DFT results

| Formula | Symmetry | Theory | Lowest optical phonon at the zone centre (negative if imaginary) [cm⁻¹] |
|---|---|---|---|
| Pd2AgGa | I4/mmm | PBEsol | 123.1 |